Within r2SCAN+rVV10, Na2ZrSe3 (space group C2/m) is found to have a magnetic moment of 0.0 μB per atom. WSeBr4 (space group I4) was studied in r2SCAN+rVV10, where its magnetic moment equals 0.0 μB per atom. BiInSe3 (space group R3m) was studied in r2SCAN meta-GGA, where its magnetic moment equals 0.0 μB per atom. Bi2Te (space group P-3m1) was studied in GGA-PBEsol, where its magnetic moment equals 0.0 μB per atom. LiInSiO4 (space group Pnma) was studied in r2SCAN+rVV10, where its magnetic moment equals 0.0 μB per atom. Within vdW-DF-cx, KBi (space group Imma) is found to have a magnetic moment of 0.0 μB per atom. InZr2NS2 (space group R-3m) was studied in r2SCAN+rVV10, where its magnetic moment equals 0.0 μB per atom. Within r2SCAN meta-GGA, BPS4 (space group I222) is found to have a magnetic moment of 0.0 μB per atom.